DFT results

At the optB86b-vdW on r²SCAN geometries level, interstitial Pt (Pt_i) in molybdenum mononitride (space group Pnma) (remark: not checked against measurements; the perfect host can distort, which makes this less sure; it pushes an atom of N off its site) shows a heat of solution of Pt from bulk platinum of 7.73 eV.

According to PBE0-D3(BJ) on r²SCAN+rVV10 geometries, one triplet O2 molecule in HfO2 (amorphous) (lowest-energy interstitial site of one cell, centre 2.08 Å from the nearest pristine host atom, shortest nonbonded contact O···O 2.29 Å) (remark: not checked against measurements; a learned potential made the glass; bonds of the glass change; the search can miss sites where the gas takes an electron or reacts; the gas is partly an ion, which semilocal DFT favours) has a solution energy (relative to the free gas, negative if bound) of 1.61 eV.

According to PBEsol on rescaled r²SCAN geometries, interstitial He (He_i) in rhodium aluminide (space group Pm-3m) (energetically most favorable site, chemical potential taken from gaseous He) (remark: not checked against measurements) has a solution energy E_sol excluding zero-point energy of 5.35 eV and an energy of dissolution (r2SCAN ZPVE included) of 5.48 eV.

At the r²SCAN+rVV10 on rescaled r²SCAN geometries level, S bound to the Zr vacancy in zirconium mononitride (space group Fm-3m) (S uptake from H2S with H2 evolution, at a site bordered by 1 N, counting the cost of creating the vacancy by moving one Zr to its elemental phase) (remark: not checked against measurements) shows a solution energy E_sol excluding zero-point energy of 5.94 eV and an energy of dissolution (r2SCAN ZPVE included) of 5.86 eV.

According to r2SCAN, interstitial Fe (Fe_i) in dimolybdenum nitride (space group I4_1/amd) (remark: not checked against measurements; the host's order may not be its lowest; the perfect host can distort, which makes this less sure; the ideal crystal is unstable in this method) has a heat of solution of Fe from bulk iron of 3.79 eV.

According to optB86b-vdW on r²SCAN geometries, a vanadium atom occupying an Al lattice site in platinum dialuminide (space group Fm-3m) (remark: not checked against measurements) has a V impurity formation energy, referenced to bulk V and bulk Al of 1.63 eV.

At the rev-vdW-DF2 on r²SCAN+rVV10 geometries level, one HCl molecule in SiO2 glass of ordinary density modelled by the bond-switching method (lowest-energy site in one cell, centered 2.74 Å from the nearest atom of the pristine glass, shortest contact H–O 1.74 Å) (remark: not checked against measurements; the glass is a bond-switching model) shows a solution energy (relative to the free gas, negative if bound) of -0.26 eV.

According to optB86b-vdW on r²SCAN geometries, a Zn atom occupying an Al lattice site (ZnAl) in purple gold (space group Fm-3m) (remark: not checked against measurements) has a Zn impurity formation energy, referenced to bulk Zn and bulk Al of 0.43 eV.

At the RPBE on r²SCAN geometries level, Hf on Nb's site in Nb (space group Im-3m) (remark: not checked against measurements) shows a heat of solution of Hf from bulk hafnium of 0.26 eV.

According to r2SCAN, Ti on Nb's site in NbSi2 (space group P6222) (remark: not checked against measurements) has a Ti impurity formation energy, referenced to bulk Ti and bulk Nb of -0.03 eV.

According to optB86b-vdW on r²SCAN geometries, interstitial Sb (Sb_i) in tantalum diboride (space group P6/mmm) (remark: not checked against measurements) has a heat of solution of Sb from bulk antimony of 13.94 eV.

At the optB86b-vdW on r²SCAN geometries level, a Pt atom occupying a Nb lattice site (PtNb) in niobium trialuminide (space group I4/mmm) (chemical-potential range limited by precipitation of the pure elements or by vacancies forming spontaneously, without other compounds as competing phases) (remark: not checked against measurements) shows a solution energy of Pt under Nb-rich conditions, relative to bulk Pt of 0.35 eV and a solution energy of Pt under Al-rich conditions, relative to bulk Pt of -1.33 eV.

At the optB86b-vdW on r²SCAN geometries level, an Ag atom occupying an Al lattice site (AgAl) in Ru2Al3 (space group I4/mmm) (lowest-energy inequivalent site, rich limits bounded by the elemental phases or spontaneous vacancy formation, competing compounds not considered) (remark: not checked against measurements) shows a solution energy of Ag under Ru-rich conditions, relative to bulk Ag of 1.36 eV and a solution energy of Ag under Al-rich conditions, relative to bulk Ag of 2.48 eV.

According to r²SCAN+rVV10 on rescaled r²SCAN geometries, S bound to the C vacancy in tungsten carbide (space group P-6m2) (S with 6 W and 8 C neighbors, incl. vacancy formation, μ_S from H2S with H2 released, μ_C from pure C) (remark: not checked against measurements) has a solution energy E_sol excluding zero-point energy of 0.84 eV and an energy of dissolution (r2SCAN ZPVE included) of 0.79 eV.

At the RPBE on rescaled r²SCAN geometries level, interstitial C (C_i) in hafnium mononitride (space group Fm-3m) (most stable configuration, C chemical potential from CH4 (reactant) and H2 (product)) (remark: not checked against measurements) shows a solution energy E_sol excluding zero-point energy of 5.32 eV and an energy of dissolution (r2SCAN ZPVE included) of 4.79 eV.

According to PBEsol on r²SCAN geometries, a La atom occupying a Nb lattice site (LaNb) in diniobium nitride (space group P-31m) (remark: not checked against measurements) has a La impurity formation energy, referenced to bulk La and bulk Nb of 2.71 eV.

At the optB86b-vdW on r²SCAN geometries level, Sn on Al's site in Mo3Al (space group Pm-3n) (rich limits set by the pure elements or spontaneous vacancies, ignoring other compounds) (remark: not checked against measurements) shows a solution energy of Sn under Mo-rich conditions, relative to bulk Sn of 0.26 eV and a solution energy of Sn under Al-rich conditions, relative to bulk Sn of 1.17 eV.

At the HSE06 on r²SCAN geometries level, an added Cr atom in a-Si3N4 (charge q = +3, E_F − E_VBM = E_g/2, mean of the per-cell minimum-energy sites) (remark: not checked against measurements; a learned potential made the glass; the guest binds to a flaw of the glass in some cells; the glass settled further in some cells) shows an incorporation energy relative to an isolated Cr atom of -1.15 eV.

According to r2SCAN, O bound to the N vacancy in tungsten mononitride (space group Pm-3m) (O uptake from H2O with H2 evolution, at a site bordered by 4 W, counting the cost of creating the vacancy by moving one N to its elemental phase) (remark: not checked against measurements) has a solution energy E_sol excluding zero-point energy of 0.30 eV and a heat of solution with zero-point correction of 0.08 eV.

According to DD-PBE0 on r²SCAN geometries, an added Ga atom in a-Al3O3N (charge q = +3, E_F − E_VBM = E_g/2, mean of the per-cell minimum-energy sites) (remark: not checked against measurements; a learned potential made the glass) has an incorporation energy relative to an isolated Ga atom of -1.37 eV.

According to RPBE on r²SCAN geometries, interstitial Zn (Zn_i) in rhodium silicide (space group Pnma) (remark: not checked against measurements) has a heat of solution of Zn from bulk zinc of 2.51 eV.

At the optB86b-vdW on r²SCAN geometries level, interstitial Re (Re_i) in tantalum hemicarbide (space group P-3m1) (remark: not checked against measurements) shows a heat of solution of Re from bulk rhenium of 7.09 eV.

At the RPBE on rescaled r²SCAN geometries level, interstitial S (S_i) in trinickel silicide (space group Pm-3m) (most stable position, S coordination: 6 Ni + 2 Si, S source: S2(g)) (remark: not checked against measurements; the small cell strains the interstitial, raising its energy) shows a solution energy E_sol excluding zero-point energy of 3.29 eV and an energy of dissolution (r2SCAN ZPVE included) of 3.34 eV.

At the PBEsol on r²SCAN geometries level, interstitial Pd (Pd_i) in TiAlN2 (space group I4_1/amd) (atomically ordered alloy) (remark: not checked against measurements) shows a heat of solution of Pd from bulk palladium of 8.89 eV.